Crystal & Symmetry & Functional & Result \\
\hline
As$_{3}$Gd$_{2}$Ir$_{4}$Mn & P$\bar{4}$m2, No. 115 & r2SCAN meta-GGA & bulk modulus K 170 GPa \\
Pb$_{9}$Si$_{2}$Sn & P$\bar{4}$m2, No. 115 & vdW-DF-cx & electronic density of states near the Fermi level (within about 0.4 eV) 0.266 states/eV per atom \\
Ag$_{4}$MgSn$_{2}$Sr & R$\bar{3}$m, No. 166 & SevenNet-l3i5 (machine-learned potential) & lowest optical phonon frequency at Γ (imaginary shown as negative) 17.57 cm⁻¹ \\
AuFeTi$_{4}$ & P4/mmm, No. 123 & SevenNet-0 (machine-learned potential) & cell volume per atom 16 Å3/atom \\